Computed values

Formula, Space group, System, Functional, Result
GdGaO₃, #62, (1 2 1) surface, DFT-r2SCAN, ionization energy 6.50 eV
K₂₄Mo₁₁O₄₅, #1, -, DFT-r2SCAN, ρ_calc 2.97 g/cm³; energy above the convex hull of competing phases 33 meV/atom; E_coh 4.85 eV atom⁻¹